Zr3ZnC in Pm-3m; DFT (PBEsol); bulk modulus 142 GPa
rhombohedral MgSiS3 in #148; PET-OMat-S+D3(BJ) (machine-learned potential); bulk modulus 87 GPa